Calculated properties

Zn₅NiTi₂(100) surface in #139 (9.6 Å film) was studied in r²SCAN, where its electronic DOS in a window of about ±0.2 eV centered on the Fermi energy equals 0.475 states/eV per atom, its spin polarization near E_F equals 7.63 % and its largest local magnetic moment (spin contribution) equals 1.235 Bohr magnetons.

Within HSE06, Sn₂Pd₃Mg₂ in #160 is found to have an electronic DOS in a window of about ±0.2 eV centered on the Fermi energy of 0.322 states/eV per atom.

Within GGA-PBEsol, the (001) surface of V3Mo in Cmcm (6.4 Å film) is found to have an electronic DOS in a window of about ±0.2 eV centered on the Fermi energy of 1.240 states/eV per atom.

Within HSE06, the (101) surface of VMo4Si3 in I4/mcm (10.7 Å film) is found to have an electronic DOS in a window of about ±0.2 eV centered on the Fermi energy of 0.547 states/eV per atom.